Compound & Space group & System & Method & Remark & Surface energy [J/m²] \\
\hline
orthorhombic BAlN2(010) slab & Pmn2_1 & film thickness 20.2 Å & PET-MAD-S 1.6 (machine-learned potential) & - & 6.05 \\
NbMo & P2/m & (100) surface, 3.7 Å film & MACE-MPA-0 (machine-learned potential) & - & 2.48 \\
monoclinic WGeSi(100) slab & C2/m & film thickness 12.0 Å & PET-OMAD-S (machine-learned potential) & - & 1.99 \\
rhombohedral In2Ga2AlAs5(11-20) slab & R3m & film thickness 8.4 Å & r²SCAN & doubtful: it includes the strain energy of another functional's geometry & 0.61 \\